Compound, Case, Method, Remark, Result
amine-functionalized monoclinic HfO2(001) bearing 3.8 bridging NH2 and 3.8 bridging OH groups per square nanometer, "surface Hf atom (bonded to 6 O, and to O of the adsorbate; 1.6 Å below the adsorbate-free surface's top heavy atom) beside reacted CoCp(CO)2 (turned into C7H7CoNO2 (with NH2 from the slab, on Hf)), coverage = 0.95/nm2", HSE06 ΔSCF on r²SCAN+rVV10 geometries, "its lab check passed, but had no case like this; the surface is metastable, as it has a lower form; other products may be lower; less sure, as electrons probably drifted into a level that the hole pulls down; less sure for a transition metal in a compound", core-level Hf 4f7/2 binding-energy shift (relative to the substrate's own line) 0.06 eV
"Al2O3 (amorphous, 7.2 surface OH per nm²)", "Hf atom (bonded to O and 11 C, and to O of the surface) of intact adsorbed Hf(MeCp)2Me(OMe), coverage = 0.45/nm2", r²SCAN ΔSCF on r²SCAN+rVV10 geometries, "not checked against measurements; one small patch, and a learned potential made the glass; the surface is metastable, as it has a lower form; a bond of the surface opens; less sure for a transition metal in a compound", core-level Hf 4f7/2 binding-energy shift (relative to Hf bonded to O and 11 C in gaseous Hf(MeCp)2Me(OMe)) -0.06 eV; initial-state part of the Hf 4f7/2 shift (relative to Hf bonded to O and 11 C in gaseous Hf(MeCp)2Me(OMe)) 0.65 eV; final-state (screening) part of the Hf 4f7/2 shift (relative to Hf bonded to O and 11 C in gaseous Hf(MeCp)2Me(OMe)) -0.71 eV